Simulation summary

When Al(CH3CH(CH2)CH3)2 on the Al termination of Ni2Al3(10-11) is calculated with rev-vdW-DF2, the net Bader charge on the adsorbate is -0.45 e, the work function change on adsorption (one adsorbate per 1.21 nm²) is -0.22 eV and the highest harmonic wavenumber of the adsorbate is 2997 cm-1.

We ran r2SCAN+rVV10 with PBEsol's Born charges and ε∞ on a (001) superlattice of perovskite SrTiO3 and SrZrO3 (1 and 3 cation planes in turn, stress-free, space group Pc, pseudocubic axes a ≤ b, single domain at 0 K and fixed strain) (remark: not checked against measurements; the cell is polar, so this may be a frozen ferroelectric's response; omits the quantum motion that keeps real SrTiO3 non-polar) and found that its lowest principal static permittivity is 33.0, its middle principal static permittivity is 33.2 and its highest principal static permittivity is 45.4.

We ran DD-PBE0 on HSE06 geometries on Zn on Ga's site next to interstitial H in zinc-blende GaP (space group F-43m) (charge -1, spin 1/2, about Cs symmetry, nucleus: P with 4 Ga at 2.36 to 2.38 Å, 2.38 Å from the atom with the most spin) (remark: this charge is never the stable one; the isotropic part lacks core polarization) and found that its isotropic ³¹P hyperfine coupling a is 120 MHz and its axial ³¹P hyperfine coupling b (A∥ = a + 2b) is 14.1 MHz.

We ran harmonic transition-state theory on r2SCAN+rVV10//rev-vdW-DF2 on Ir(acac)3* → Ir(acac)2* + acac* on B-precovered Ir(211) (2.2 B/nm²) (1.82 nm² cell, acac: acetylacetonate) (remark: the same calculation in rev-vdW-DF2 missed its lab check on clean surfaces' barriers; DFT didn't follow the whole path; may be too fast, as any rise to the separated fragments isn't counted) and found that its log10 of the forward rate constant in s⁻¹ (200 °C) is 4.6, its log10 of the forward rate constant in s⁻¹ (300 °C) is 5.9, its log10 of the forward rate constant in s⁻¹ (400 °C) is 6.8 and its log10 of the reaction probability per collision from the gas (300 °C) is 0.0.

When a Ga atom (bonded to 4 O at 1.83 to 1.92 Å) (the lower in coupling of 2 such) in amorphous In-Ga oxide (In:Ga = 1:1) (defect-free, quenched sample 7) is calculated with LAK on r2SCAN geometries (remark: such values missed their lab check; a learned potential made the glass), the quadrupole coupling C_Q of ⁷¹Ga is 16.2 MHz.

We ran r2SCAN+rVV10 on planar-constrained layered-hexagonal Zn0.67Mg0.33O:S (S on 8.33% of anion sites) (zero pressure, one Zn32Mg16O44S4 SQS) and found that its effective coordination number of O is 4.3 and its mean bond length of O is 2.027 Å.

When Sc on Al's site in rhombohedral LaAlO3 (space group R-3c) (net spin 1 μB at charge +1 and 0 μB at charge 0) is calculated with HSE06 (remark: such energies were too low in their lab check), the vertical emission energy if radiative (electron capture at charge +1) is 4.17 eV and the vertical photoionization energy (hole release from charge +1) is 1.29 eV.

We ran r2SCAN-D4/SMD//B3LYP-D4 on the aqueous reaction of water with the SiCN model cluster Si(NH2)3-N(CH3)SiH3 that breaks the Si–N bond (associative pathway in pure water, 3 extra explicit H2O) (remark: this method missed its lab check; the change with temperature is unreliable; ωB97M-V's Si-N barriers are far below those from measured etch rates) and found that its log10 of the Eyring rate per bond in s⁻¹ (80 °C, in pure water) is 0.9 and its log10 of the Eyring rate per bond in s⁻¹ (160 °C, in pure water) is 1.5.

When S at an interstitial site (S_i) in cubic Ta (space group Im-3m) (P_H2S = P_H2 = 1 bar, solid solution only, compounds not considered) is calculated with r2SCAN+rVV10 on rescaled r2SCAN geometries (remark: not checked against measurements; beyond the dilute limit, so only a formal value), the log10 of the solubility in S atoms per host atom (100 °C) is 3.0, the log10 of the solubility in S atoms per host atom (400 °C) is 0.6 and the log10 of the solubility in S atoms per host atom (800 °C) is -0.4.

We ran harmonic transition-state theory on optB88-vdW//rev-vdW-DF2 on the dissociation of adsorbed Mo(CH2CHCHCH2)3 into adsorbed Mo(CH2CHCHCH2)2(CH2CHCHCH) and H on Mo(110) (remark: the same calculation in rev-vdW-DF2 missed its lab check on barriers) and found that its log10 of the forward rate constant in s⁻¹ (200 °C) is 11.8, its log10 of the forward rate constant in s⁻¹ (300 °C) is 12.1, its log10 of the forward rate constant in s⁻¹ (400 °C) is 12.2 and its log10 of the backward rate constant in s⁻¹ (300 °C, per site at unit coverages) is 1.9.

We ran LAK on r2SCAN geometries on the 24 Ga atoms in indium gallium oxide (amorphous, 2 In per 1 Ga) (defect-free, melt-quenched sample 3) (remark: such values missed their lab check; a learned potential made the glass) and found that its mean size of the quadrupole coupling C_Q of ⁷¹Ga (over all) is 18.9 MHz, its mean size of the quadrupole coupling C_Q of ⁷¹Ga (over the 12 bonded to 4 O) is 18.3 MHz and its mean size of the quadrupole coupling C_Q of ⁷¹Ga (over the 10 bonded to 5 O) is 21.1 MHz.

When substitutional La on the Si site (LaSi) in hexagonal Pd2Si (space group P-62m) (lowest-energy inequivalent site) is calculated with r2SCAN (remark: not checked against measurements), the solution energy (against bulk La and bulk Si) is 0.61 eV.

We ran PW6B95-D3(BJ)//ωB97X-D3(BJ) on the gas-phase conversion of Mo(NH2)F5 to Mo(NH2)2F4 via protonolysis by NH3 with release of HF (remark: the same calculation in ωB97M-V missed its lab check on activation energies) and found that its activation enthalpy at 298 K (from separated reactants, singlet path) is 36.8 kJ/mol.

When the reaction Ru(chd)(CO)3* → Ru(CO)3* + chd* on Al-terminated RuAl(100) precovered with 6.2 CH3 per nm² (1.61 nm² cell, chd: 1,3-cyclohexadiene) is calculated with rev-vdW-DF2 (remark: this method missed its lab check on clean surfaces' barriers; DFT didn't follow the whole path), the activation barrier from the adsorbed reactant is 1.05 eV and the energy of the transition state relative to the gas-phase reactant is 0.37 eV.

We ran r2SCAN+rVV10 on the reaction Al(CH3)3(g) → Al(CH3)2* + CH3* (dissociative adsorption; the two halves go to neighbouring atoms of two dimers in one row) at whichever two nearby dimer atoms give the lowest path (bare Si and bare Si) on bare (001) face of silicon in its (2×1) phase (A_cell = 2.36 nm²) (remark: a state with two lone dangling bonds may have a lower, spin-polarized form) and found that its zero-point correction to the reaction energy (from the separated reactants to the product) is 0.10 eV.

We ran PBEsol on the band of the symmetric C-H stretch of CH3 bonded to C (6 modes per cell) at the reacting site after the step O-H* + Hf(OiPr)4 → O-Hf(OiPr)3* + iPrOH on Q³ α-cristobalite SiO2(101) surface (4.9 SiOH nm⁻²) (1.6 nm² per periodic cell) (remark: not checked against measurements; another conformer than in r2SCAN+rVV10; the product may have lower forms) and found that its infrared intensity (per cell, field normal to the surface) is 17 km/mol.

When an O atom (neighbours Ga at 1.86 Å (which has 4 O), Ga at 1.88 Å (5 O), Ga at 2.20 Å (5 O)) in amorphous In-Ga oxide (In:Ga = 1:5) (defect-free, quenched sample 8, 1 eV broadening, energy scale calibrated to ZnO's measured peak) is calculated with r2SCAN with half a core hole (remark: not checked against measurements; a learned potential made the glass), the peak cross-section of the O K-edge absorption (1st of 3 peaks) is 1.58 Mb, the peak cross-section of the O K-edge absorption (2nd of 3 peaks) is 0.92 Mb and the peak cross-section of the O K-edge absorption (3rd of 3 peaks) is 0.57 Mb.

We ran r2SCAN+rVV10 on a surface Ta atom (bonded to H and 3 N; level with the adsorbate-free surface's top heavy atom; one of 2 alike) beside reacted hexafluoroacetylacetone (enol) (split into C5HF6O2 (on Ta) and H (on Ta)) on bare θ-TaN(0001), ending in Ta (adsorbed at a surface density of 1.12 × 10¹⁴ per cm²) (remark: the surface is metastable, as it has a lower form; other products may be lower) and found that its bond length Ta-H is 2.04 Å, its shortest bond length Ta-N is 2.19 Å and its longest bond length Ta-N is 2.26 Å.

We ran HSE06 on substitutional Co on the Hf site (CoHf) in HfO4Zr (space group Pc) (polar orthorhombic phase, Hf and Zr in alternate (001) planes, charge 0, spin 5/2, about C1 symmetry, nucleus: Zr with 7 O at 2.05 to 2.29 Å, 3.65 Å from the atom with the most spin) (remark: hardly checked against measurements for such a metal; a lower, rearranged state exists; the isotropic part lacks core polarization) and found that its axial ⁹¹Zr hyperfine coupling b (A∥ = a + 2b) is -0.44 MHz.

We ran r2SCAN ΔSCF on the Ca–F complex (CaY–FO) in cubic O3Y2 (charge 0, on the Y site with 6 O at 2.28 Å, atom: Ca with 5 O at 2.29 to 2.36 Å and 1 F at 2.43 Å, part of the defect) (remark: such values missed their lab check, which had only other elements) and found that its core-level Ca 2p binding-energy shift (relative to Ca on Y's site at charge -1) is 0.49 eV, its initial-state part of the Ca 2p shift (relative to Ca on Y's site at charge -1) is 0.47 eV and its final-state (screening) part of the Ca 2p shift (relative to Ca on Y's site at charge -1) is 0.02 eV.

When the ligand transfer F* + SOCl2 → Cl* + SOFCl, which hands Cl to a top Zr atom (originally bonded to 5 F and 3 O) on fluorinated (-111) surface of monoclinic ZrO2 with 18.0 F atoms per nm² (1.33 nm² slab cell) is calculated with RPBE//r2SCAN+rVV10 (remark: not checked against measurements; other bonds change too; the ligand ends on another atom; the starting site has a lower form; the surface is metastable, as it has a lower form), the reaction energy (from the separated reactants to the separated products) is 0.61 eV.

When Hf on Al's site near the interface of amorphous HfO2 on amorphous Al2O3 (1.1 Å into the amorphous Al2O3 from interface 1, at a site bonded to 5 O, Fermi level at the VBM of amorphous HfO2, against hcp Hf and fcc Al) is calculated with r2SCAN (remark: one site in one model; not converged with the cell's size; not checked against measurements), the formation energy (charge -1) is 4.52 eV.

We ran r2SCAN on SiGe (F-43m) with Se on 1.56% of the Ge sites (3.7×10²⁰ cm⁻³) (ordered alloy, periodic array of neutral dopants, at the undoped r2SCAN lattice, no spin-orbit coupling) (remark: not checked against measurements; its carriers are neither clearly free nor bound) and found that its energy of the conduction valley at L relative to the band edge (undoped host) is 0.421 eV.

When substitutional Au on the Al site (AuAl) in cubic Al2Pt (space group Fm-3m) is calculated with RPBE on r2SCAN geometries (remark: not checked against measurements), the solution energy (against bulk Au and bulk Al) is 1.22 eV.

When gaseous Mo(CO)(NO) (name: carbonyl(nitrosyl)molybdenum) is calculated with G0W0@ωB97X-D3(BJ)//ωB97X-D3(BJ) (remark: not checked against measurements; a ground state's spin is unsure), the binding energy of occupied level 7 (counted from the highest, with levels of like energy grouped) is 14.3 eV, the binding energy of occupied level 8 (counted from the highest, with levels of like energy grouped) is 14.6 eV, the binding energy of occupied level 9 (counted from the highest, with levels of like energy grouped) is 14.9 eV, the binding energy of occupied level 10 (counted from the highest, with levels of like energy grouped) is 15.3 eV, the binding energy of occupied level 11 (counted from the highest, with levels of like energy grouped) is 16.0 eV and the binding energy of occupied level 12 (counted from the highest, with levels of like energy grouped) is 17.9 eV.

We ran r2SCAN with a full core hole on an O atom (neighbours Zn at 1.97 Å (which has 4 O), Zn at 2.02 Å (5 O), In at 2.13 Å (6 O), In at 2.17 Å (6 O)) in indium zinc oxide (amorphous, 2 In per 1 Zn) (defect-free, melt-quenched sample 5, broadened by 1 eV, energy scale aligned to the experimental peak of ZnO) (remark: not checked against measurements; a learned potential made the glass) and found that its peak cross-section of the O K-edge absorption (1st of 3 peaks) is 0.99 Mb, its peak cross-section of the O K-edge absorption (2nd of 3 peaks) is 0.92 Mb and its peak cross-section of the O K-edge absorption (3rd of 3 peaks) is 0.48 Mb.

We ran rev-vdW-DF2 on an ordered monolayer of the sulfonic acid C6H6O3S (R-SO3H → RSO3* + H*, R = phenyl, H* on a surface anion) on uncovered (110) surface of SnO2 with the rutile structure (remark: not checked against measurements; sensitive to the slab's thickness; a small difference, which magnifies errors) and found that its reaction energy per added molecule (on going from 2.33 to 3.11 per nm², negative if favourable) is -2.0 eV.

When a Zn atom (bonded to 4 O; 3.52 Å from the defect) at an O vacancy holding one H (charge -1; as H on metal; the missing O was bonded to 2 In and 1 Zn; nearest metals In at 1.7 Å, Zn at 1.8 Å, In at 2.6 Å, Zn at 2.8 Å and In at 3.0 Å) in indium zinc oxide (amorphous, 1 In per 5 Zn) is calculated with r2SCAN (remark: not checked against measurements; a learned potential made the glass; it may ionize in a larger cell; metals trap two of the electrons, and in HSE06 such forms are almost never as stable as charge +1; without the cell's charged background, about 0.2 eV higher per unit of positive charge; with the core hole its sign may differ), the initial-state Zn 1s binding-energy shift (relative to its element's mean in the defect-free film) is 0.15 eV and the initial-state Zn 1s binding-energy shift (relative to the same atom without the defect) is -0.09 eV.

When a shorted capacitor of polar (Pca21) HfO2 (111) between Ru(0001) electrodes (6 cation planes thick, hcp Ru strained to fit the film, abrupt single-domain model, polarization counted from cubic fluorite, with 1 O added for each outermost cation at its top interface, polarized away from the top interface, at the interface that the polarization points away from) is calculated with r2SCAN+rVV10 (remark: not checked against measurements; the film reconstructed here), the distance from the film's outermost cations to the electrode's first plane is 3.57 Å, the buckling of the electrode's first plane is 0.16 Å, the Bader charge of the nearer half of the electrode is 7.88 e/nm², the mean Bader charge of the film's outermost O is -1.06 e and the greatest height of the film's O beyond its outermost cations is 2.38 Å.

When the band of the symmetric N-H stretch of NH2 bonded to Hf (the higher in wavenumber of 2 such; one mode per cell) at the reacting site before the step N-HfCl(NH2)2* + NH3 → N-Hf(NH2)3* + HCl (earlier: HfCl4 binds at N-H and loses Cl as HCl, then NH3 replaces the grafted group's Cl with NH2, releasing HCl (twice)) on β-Si3N4(0001) with surface densities of 6.0 nm⁻² for NH2 and 6.0 nm⁻² for NH (1.5 nm² per periodic cell) is calculated with PBEsol (remark: not checked against measurements), the infrared intensity (per cell, field normal to the surface) is 0.2 km/mol.

We ran r2SCAN+rVV10 on a surface Hf atom (bonded to 6 O, and to O of the adsorbate; 2.0 Å below the adsorbate-free surface's top heavy atom) beside intact adsorbed MeOH on hydroxylated monoclinic (-111) HfO2 with surface densities of 2.3 × 10¹⁴ cm⁻² terminal OH, 2.3 × 10¹⁴ cm⁻² bridging OH and 2.3 × 10¹⁴ cm⁻² H2O (adsorbed at a surface density of 0.76 × 10¹⁴ per cm²) and found that its shortest bond length Hf-O is 2.03 Å, its longest bond length Hf-O is 2.26 Å and its bond length Hf-O (to the adsorbate) is 2.31 Å.

We ran r2SCAN with HSE06 band edges on substitutional H on the O site (HO) in cubic La2O3 (remark: a further charge may be stable; this method missed its lab check) and found that its highest stable charge is 1 e and its lowest stable charge is 0.00 e.